hexagonal boron nitride, under uniaxial strain of -1% in the [1-100] direction by rev-vdW-DF2 → computed energy gap 3.51 eV [observed: unstrained BN (hexagonal, P63/mmc): band gap 6.4 eV (approximate)]
cubic Ca2Sn [Fm-3m] by PBEsol → Hill shear modulus 21.62 GPa, Young's modulus E in the Hill approximation 53.28 GPa, C11 67.01 GPa, C12 16.22 GPa, C44 19.42 GPa
SnSi5 [No. 156] by SevenNet-0 (machine-learned potential) → formation enthalpy 0.09 eV per atom
HfTiVN3 [P3m1], +1.6% biaxial strain in the (10-10) plane, other dimensions held by r2SCAN → near-Fermi-level density of states (DOS, window half-width ≈ 0.2 eV) 0.499 states/eV per atom, average in-plane normal stress (+ tensile, − compressive) 10.07 GPa
Sr3WO6 (tristrontium tungstate) [No. 148] by r2SCAN (remark: doubtful) → m_h* (harmonic average over directions) 3.558 m_0
KBaSnNbO6 [No. 216] by PBEsol (remark: without LO-TO splitting) → highest phonon wavenumber at q = 0 (without LO–TO splitting) 815 cm⁻¹
Ni3Al4 [Cm] by MACE-MPA-0 (machine-learned potential) (remark: without LO-TO splitting) → highest phonon wavenumber at q = 0 (without LO–TO splitting) 347 cm⁻¹
Mg2ZnO3 [No. 164], +1% biaxial strain parallel to (0001) by PBE+D3(BJ) → CBM effective mass 0.30 m_0